Calculated properties

r2SCAN meta-GGA run on Ce3CdAlS7 (P63) finished: average partial charge on cerium by Bader partitioning = 1.93 e, average partial charge on cadmium by Bader partitioning = 0.91 e, average partial charge on aluminum by Bader partitioning = 2.35 e, average partial charge on sulfur by Bader partitioning = -1.29 e
r2SCAN meta-GGA run on antiperovskite Er3AlC finished: volume-normalised absorption cross-section of a small spherical particle in water over 400–700 nm = 10 μm²/μm³, volume-normalised absorption cross-section of a small spherical particle in water over 700–1350 nm = 4.9 μm²/μm³
r2SCAN+rVV10 run on Ba4N2BrCl (R-3m) finished: formation enthalpy = -1.58 eV/atom
r2SCAN+U run on K2CoNpO6 (I4/mmm) finished: magnitude of ms(Co) with SOC = 1.76 μ_B
r2SCAN meta-GGA run on KIr2As2 (I4/mmm) finished: lightness in the CIE L*a*b* color space = 69, CIELAB red-green coordinate a* = -2, colour coordinate b* = -2, C*ab = 2
r2SCAN meta-GGA run on Ca3Ni4Zn2 (C2/m) finished: formation enthalpy = -0.22 eV/atom
r2SCAN meta-GGA run on BaMg2F6 (P4/mmm) finished: magnitude of e²qQ/h at the Mg site = 2.21 MHz, highest NQR transition frequency for Mg = 0.664 MHz
r2SCAN meta-GGA run on Pr2SnS5 (Pbam) finished: mean Pr Bader volume = 19.0 Å³, mean Sn Bader volume = 15.0 Å³, mean S Bader volume = 25.3 Å³
r2SCAN meta-GGA run on La3Mg2Pd3 (P63/mcm) finished: imaginary dielectric function ε2 (interband only) at 0.5 eV = 91, imaginary dielectric function ε2 (interband only) at 0.75 eV = 61, imaginary dielectric function ε2 (interband only) at 1 eV = 37, imaginary dielectric function ε2 (interband only) at 1.25 eV = 27, imaginary dielectric function ε2 (interband only) at 1.5 eV = 20, imaginary dielectric function ε2 (interband only) at 2 eV = 15
r2SCAN+rVV10 run on P2N7H12Br (P-1) finished: band-gap shift per unit pressure = 127 meV/GPa, computed band-gap deformation potential dE_g/d ln V = -1.88 eV, computed volume deformation potential of the minimum direct band gap = -1.88 eV, bulk modulus of elasticity = 14.8 GPa
r2SCAN meta-GGA run on HfZr2Ni3PdAs4 (Pm) finished: occupation n_5d per Hf atom = 3.1, centre of gravity of the occupied Hf 5d states with respect to the Fermi energy = -3.23 eV, occupation n_4d per Zr atom = 3.2, centre of gravity of the occupied Zr 4d states with respect to the Fermi energy = -3.00 eV, occupation n_3d per Ni atom = 8.9, centre of gravity of the occupied Ni 3d states with respect to the Fermi energy = -2.17 eV
r2SCAN meta-GGA run on YGaSi (P63/mmc) finished: N(EF) = 0.19 per eV per atom